DFT results

Within r²SCAN, P migration by the interstitial mechanism in RuAl [Pm-3m] (at the highest saddle for diffusion in three dimensions, P next to 2 Al and 4 Ru, host Al displaced off the lattice sites) is found to have a minimum P-Al distance of 2.10 Å, a minimum P-Ru distance of 2.12 Å, a distance from P to the nearest ideal Al lattice site (vacant) of 1.14 Å and a P hop length of 1.05 Å.